Formula  Symmetry  Functional  Remark  ΔE_mix vs. Cmmm V5Mo and Cmmm Ti5Mo [meV/atom]
Ti4VMo  Amm2, no. 38  DFT (PBEsol)  doubtful: the cell and its end members may not have kept one structure  57.41